| Compound | Space group | System | Method | Remark | Result |
|---|---|---|---|---|---|
| hexagonal Ru (ruthenium) | No. 194 | substitutional Al-Al pair on Ru sites, 96-site supercell, 2.74 Å apart, on lattice sites 2.65 Å apart, sharing 4 host neighbours | r2SCAN meta-GGA | - | change in relaxation volume upon pair formation -0.1 Å^3; largest displacement among the host lattice atoms 0.04 Å; partial charge on aluminum from Bader analysis 1.96 e; shortest aluminum-ruthenium distance 2.64 Å; offset Δr(Al) from the lattice site 0.05 Å |
| single K adatom on a free-standing pristine 1T-SnS2 monolayer | - | - | RPBE on r²SCAN+rVV10 geometries | the same calculation in r2SCAN+rVV10 missed its lab check | E_ads at the most favorable site, referenced to the isolated atom, positive for binding 2.26 eV |
| amorphous Al2O3 film surface with an areal OH density of 7.2/nm² | - | MoF6 adsorbed on a full inhibitor layer of butylphosphonic acid (bound by BuPO3H2 + OH* → PC4H10O3* + H2O; 5.4 per nm²), less one molecule per cell,, 1.11 nm² cell, gas at 10 Pa | transition-state theory on optB88-vdW//r²SCAN+rVV10 | not checked against measurements; one patch of a glass that a learned potential made; the reference layer relaxed to a lower form; the slab has a lower form; with estimated vibrations | log10 of the equilibrium fractional coverage by the intact molecule at 400 °C, ignoring reactions -5.6 |
| benzotriazole adsorbed on bare RuAl(110) | - | coverage 1.00 per nm², intact | r²SCAN+rVV10 | - | deformation energy of the substrate 0.53 eV; adsorbate preparation energy 1.56 eV; adsorbate-surface interaction energy E_int at the adsorbed geometry -4.81 eV; adsorption energy contribution from nonlocal vdW correlation -0.78 eV |
| otherwise H-covered Si(001)-2×1 | - | reaction Si3H8(g) → Si3H7* + H* (dissociative adsorption) at the two atoms of one dimer (bare Si and bare Si), 2.36 nm² cell | HSE06-D3(BJ)//r²SCAN+rVV10 | its k-points omit Γ, so the gap may be too wide | computed HOMO–LUMO gap of the thin slab before reaction (including surface states) 1.56 eV; top of the slab's occupied states referenced to vacuum before the step -5.34 eV; slab LUMO energy relative to vacuum before the reaction step -3.78 eV; computed E_LUMO − E_HOMO of the thin slab in the TS configuration (surface states counted) 2.00 eV; computed thin-slab Eg including surface states in the adsorbed-product state 2.41 eV |
| amorphous InGaZnO4 | - | In atom (with a share of the trapped electrons; neighbours O at 2.15, 2.17, 2.27 and 2.35 Å; nearest metal Zn at 2.69 Å; 3.96 Å from the defect) at interstitial H (charge -1; as a hydroxyl; nearest metals Ga at 2.3 Å, Ga at 2.4 Å, Ga at 2.7 Å, Zn at 2.7 Å and Zn at 2.7 Å) | HSE06 ΔSCF on r²SCAN geometries | not checked against measurements; a learned potential made the glass; the structure isn't a minimum in HSE06; it may ionize in a larger cell; metals trap two of the electrons, and in HSE06 such forms are almost never as stable as charge +1; includes a lasting rearrangement of the glass; without the cell's charged background, about 0.2 eV higher per unit of positive charge | core-electron binding energy shift ΔCEBE of In 3d from the In mean in the defect-free film -0.44 eV |
| amorphous In2O3 | - | O atom (bonded to 4 In at 2.12 to 2.19 Å), defect-free, quenched sample 3 | HSE06 on r²SCAN geometries | such values missed their lab check; a learned potential made the glass | ¹⁷O C_Q 1.69 MHz |
| free pair of neutral helium and xenon atoms | - | lowest electronic state found, the interaction energy over the bare nuclei's repulsion | scalar-relativistic r²SCAN | this method missed its lab check on noble gases' repulsion below 80 eV | ratio of the interatomic potential to the unscreened nuclear Coulomb repulsion at 0.35 Å 0.149; ratio of the interatomic potential to the unscreened nuclear Coulomb repulsion at 0.4 Å 0.123; ratio of the interatomic potential to the unscreened nuclear Coulomb repulsion at 0.45 Å 0.104; ratio of the interatomic potential to the unscreened nuclear Coulomb repulsion at 0.5 Å 0.0893; ratio of the interatomic potential to the unscreened nuclear Coulomb repulsion at 0.6 Å 0.0660; ratio of the interatomic potential to the unscreened nuclear Coulomb repulsion at 0.7 Å 0.0486 |
| a-Si3N4 surface bearing 4.3 NH2 groups and 4.3 NH groups per nm² | - | reaction [C4H7O2]* + HfCl4 → Cl* + [C4H7O2]HfCl3 at a full inhibitor layer of butanoic acid (bound by nPrCOOH + NH2* → C4H7O2* + NH3; 4.3 per nm²), less one molecule per cell,, 1.16 nm² cell | optB88-vdW//r²SCAN+rVV10 | not checked against measurements; an unconfirmed saddle; its edge-sharing tetrahedra may be unusually reactive; one patch of a glass that a learned potential made; the slab has a lower form | transition-state level, with the zero of energy at the separated reactants 0.34 eV; barrier height measured from the adsorbed state 1.80 eV |
| amorphous SiO2 film surface with an areal OH density of 4.1/nm² | - | reaction O-H* + MoO2Br2 → O-MoO2Br* + HBr at a full inhibitor layer of bis(dimethylamino)dimethylsilane (bound by SiMe2(NMe2)2 + H* → SiC4H12N* + C2H7N; 2.1 per nm²), 1.45 nm² cell | rev-vdW-DF2//r²SCAN+rVV10 | not checked against measurements; an unconfirmed saddle; one patch of a glass that a learned potential made; the slab has a lower form | transition-state level, with the zero of energy at the separated reactants 0.22 eV; barrier height measured from the adsorbed state 0.92 eV; ΔETS = ETS(with inhibitor) − ETS(without inhibitor), best site on each surface 0.07 eV |
| bare Co(0001) | - | reaction [C2H5O]* + MoO2Cl2 → Cl* + [C2H5O]MoO2Cl* at a full inhibitor layer of ethanol (bound by EtOH → C2H5O* + ½ H2; 5.4 per nm²), less one molecule per cell,, 1.47 nm² cell | optB88-vdW//r²SCAN+rVV10 | not checked against measurements; a lower path may exist; the reference layer relaxed to a lower form; the top may be a constrained point on the way into the layer | transition-state level, with the zero of energy at the separated reactants -0.44 eV |
| gas-phase dissociative ionization e⁻ + BaMe → Ba⁺ + CH3 + 2 e⁻ | - | - | CCSD(T)//ωB97X-D3(BJ) | not checked against measurements | reaction threshold energy from thermochemistry at 0 K 6.88 eV |